Calculated properties

AuPd<sub>4</sub>La<sub>2</sub>Sb<sub>3</sub> in P-4m2, No. 115; r2SCAN; La 5d partial density of states at the Fermi level per eV per La atom: 0.49; La 4f partial density of states at the Fermi level per eV per La atom: 0.094; Pd 4d partial density of states at the Fermi level per eV per Pd atom: 0.22; Au 5d partial density of states at the Fermi level per eV per Au atom: 0.069; Sb 5s partial density of states at the Fermi level per eV per Sb atom: 0.024; Sb 5p partial density of states at the Fermi level per eV per Sb atom: 0.34
SrAg3In in Cm; r2SCAN; Sr 4d partial density of states at the Fermi level per eV per Sr atom: 0.42; Ag 4d partial density of states at the Fermi level per eV per Ag atom: 0.035; In 5s partial density of states at the Fermi level per eV per In atom: 0.069; In 5p partial density of states at the Fermi level per eV per In atom: 0.70
SnCr<sub>4</sub>Se<sub>8</sub> in R-3m, No. 166; r2SCAN; Cr 3d partial density of states at the Fermi level per eV per Cr atom: 0.27; Sn 5s partial density of states at the Fermi level per eV per Sn atom: 0.18; Sn 5p partial density of states at the Fermi level per eV per Sn atom: 0.041; Se 4p partial density of states at the Fermi level per eV per Se atom: 0.42
Tl<sub>5</sub>Nd<sub>3</sub> in Cmcm, No. 63; r2SCAN; Nd 5d partial density of states at the Fermi level per eV per Nd atom: 0.79; Tl 6s partial density of states at the Fermi level per eV per Tl atom: 0.028; Tl 6p partial density of states at the Fermi level per eV per Tl atom: 0.30
Hg<sub>2</sub>U in P6/mmm, No. 191; r2SCAN; U 6d partial density of states at the Fermi level per eV per U atom: 0.37; U 5f partial density of states at the Fermi level per eV per U atom: 0.64; Hg 5d partial density of states at the Fermi level per eV per Hg atom: 0.014
U<sub>2</sub>Tl<sub>2</sub>LiS<sub>6</sub> in C2/m, No. 12; r2SCAN+rVV10; Tl 6s partial density of states at the Fermi level per eV per Tl atom: 0.001; Tl 6p partial density of states at the Fermi level per eV per Tl atom: 0.008; U 6d partial density of states at the Fermi level per eV per U atom: 0.046; U 5f partial density of states at the Fermi level per eV per U atom: 0.60; S 3p partial density of states at the Fermi level per eV per S atom: 0.016
Sn<sub>4</sub>AuAg<sub>3</sub>Sr<sub>2</sub> in P-4m2, No. 115; r2SCAN; Sr 4d partial density of states at the Fermi level per eV per Sr atom: 0.35; Ag 4d partial density of states at the Fermi level per eV per Ag atom: 0.068; Au 5d partial density of states at the Fermi level per eV per Au atom: 0.13; Sn 5s partial density of states at the Fermi level per eV per Sn atom: 0.060; Sn 5p partial density of states at the Fermi level per eV per Sn atom: 0.53
Ga<sub>2</sub>RuSc<sub>3</sub> in P4/mmm, No. 123; r2SCAN; Sc 3d partial density of states at the Fermi level per eV per Sc atom: 0.55; Ru 4d partial density of states at the Fermi level per eV per Ru atom: 0.15; Ga 4s partial density of states at the Fermi level per eV per Ga atom: 0.026; Ga 4p partial density of states at the Fermi level per eV per Ga atom: 0.20
Au<sub>2</sub>Ag<sub>3</sub>Cu<sub>2</sub> in Cmmm, No. 65; r2SCAN; Cu 3d partial density of states at the Fermi level per eV per Cu atom: 0.089; Ag 4d partial density of states at the Fermi level per eV per Ag atom: 0.036; Au 5d partial density of states at the Fermi level per eV per Au atom: 0.089
Co<sub>2</sub>Sc<sub>5</sub>Sb in I4/mcm, No. 140; r2SCAN; Sc 3d partial density of states at the Fermi level per eV per Sc atom: 0.71; Co 3d partial density of states at the Fermi level per eV per Co atom: 0.52; Sb 5s partial density of states at the Fermi level per eV per Sb atom: 0.005; Sb 5p partial density of states at the Fermi level per eV per Sb atom: 0.084
ZnCu<sub>2</sub>RuSc<sub>4</sub> in R-3m, No. 166; r2SCAN; Sc 3d partial density of states at the Fermi level per eV per Sc atom: 0.74; Ru 4d partial density of states at the Fermi level per eV per Ru atom: 0.29; Cu 3d partial density of states at the Fermi level per eV per Cu atom: 0.15; Zn 3d partial density of states at the Fermi level per eV per Zn atom: 0.013
OsCdCa<sub>2</sub>O<sub>6</sub> in R3, No. 146; r2SCAN; Ca 3d partial density of states at the Fermi level per eV per Ca atom: 0.044; Cd 4d partial density of states at the Fermi level per eV per Cd atom: 0.022; Os 5d partial density of states at the Fermi level per eV per Os atom: 1.42; O 2p partial density of states at the Fermi level per eV per O atom: 0.25
Zn<sub>11</sub>PdBa in C2/m, No. 12; r2SCAN; Ba 5d partial density of states at the Fermi level per eV per Ba atom: 1.28; Pd 4d partial density of states at the Fermi level per eV per Pd atom: 0.27; Zn 3d partial density of states at the Fermi level per eV per Zn atom: 0.008
Au<sub>12</sub>PtMg<sub>6</sub> in R-3, No. 148; r2SCAN; Pt 5d partial density of states at the Fermi level per eV per Pt atom: 0.25; Au 5d partial density of states at the Fermi level per eV per Au atom: 0.061
WTa<sub>2</sub>Ti in Fm-3m, No. 225; r2SCAN; Ti 3d partial density of states at the Fermi level per eV per Ti atom: 1.37; Ta 5d partial density of states at the Fermi level per eV per Ta atom: 0.84; W 5d partial density of states at the Fermi level per eV per W atom: 0.59
Y3ScSe4 in Cmmm; r2SCAN; Y 4d partial density of states at the Fermi level per eV per Y atom: 0.75; Sc 3d partial density of states at the Fermi level per eV per Sc atom: 1.28; Se 4p partial density of states at the Fermi level per eV per Se atom: 0.075